- Co in Fm-3m, N-N pair (interstitial N), 108-site supercell, 4.31 Å apart, sharing no host neighbours, each N beside 6 Co: DFT-r2SCAN local magnetic moment on N 0.03 μ_B